According to r2SCAN on r2SCAN+rVV10 geometries, a surface Ti atom (bonded to 6 O; 1.5 Å below the adsorbate-free surface's top heavy atom) beside intact adsorbed MoF6 on hydroxylated anatase TiO₂(001) slab with 4.7 terminally bound OH per nm² of surface (adsorbate coverage of 0.78 per nm²) (remark: the real surface's full reconstruction is left out; at best metastable, as a reacted form is lower) has a ground-state Bader charge of Ti of 2.35 e and a net Bader charge of the core-ionized titanium atom, core-hole charge included of 2.15 e.